First-principles data

HSE06 + spin-orbit coupling gives the In0.4375Ga0.5625As0.625P0.375–Al0.4375Ga0.5625As heterointerface on GaAs(001) a band offset CBM(Al0.4375Ga0.5625As) − CBM(In0.4375Ga0.5625As0.625P0.375) of 0.521 eV, a band offset VBM(In0.4375Ga0.5625As0.625P0.375) − VBM(Al0.4375Ga0.5625As) of 0.194 eV, a calculated Eg(In0.4375Ga0.5625As0.625P0.375) of 1.20 eV and a calculated Eg(Al0.4375Ga0.5625As) of 1.92 eV.
r2SCAN+rVV10 predicts that Pt3Ge2(100)/Cu(110) has a W_sep of 3.59 J/m^2, a closest atomic contact across the interface of 2.55 Å and a work function of Pt3Ge2 minus that of Cu of 0.518 eV.
HSE06 + spin-orbit coupling predicts that the Si0.40625Ge0.59375–Si0.5Ge0.375Sn0.125 heterointerface on Si(110) has a band offset VBM(Si0.40625Ge0.59375) − VBM(Si0.5Ge0.375Sn0.125) of -0.176 eV and a calculated Eg(Si0.40625Ge0.59375) of 0.616 eV.
r2SCAN+rVV10 gives Ba3Cd2Sb2F4 (space group I4/mmm) a shear elastic modulus of 26 GPa and a Young's modulus of 66 GPa.
r2SCAN+rVV10 gives rhombohedral LaAlO3(10-14)/GaP(110) a W_sep of 1.62 J/m^2, a closest atomic contact across the interface of 1.95 Å and an interface dipole Δ of -1.85 eV.
r2SCAN+rVV10 gives Ca(100)/NbRh3(100) a W_sep of 2.92 J/m^2, a closest atomic contact across the interface of 2.87 Å and a work function of Ca minus that of NbRh3 of -1.79 eV.
r2SCAN+rVV10 with HSE06 band edges predicts that Cu(100) on top of SnF4(001), fit 2 (remark: this method failed a lab check: a barrier's change between two metals on one substrate) has a Schottky barrier height for electrons of 0.00867 eV and a Schottky barrier height for holes of 5.53 eV.
r2SCAN+rVV10 gives hexagonal BN(0001)/DyCl3(010) a W_sep of 0.264 J/m^2, a closest atomic contact across the interface of 3.16 Å and an interface dipole Δ of -0.0355 eV.